DFT results

Task: estimate the r2SCAN meta-GGA result for ThCr2Si2-type LuIr2Si2 (space group I4/mmm).
Answer: density 12.78 g/cm³, energy above competing phases -76 meV/atom, cohesive energy 6.71 eV/atom and states at Fermi level 0.33 per eV per atom

Q: What does HSE06+D3 give for NaLiCO3 (space group P-62m)?
A: The formation energy is -1.94 eV per atom.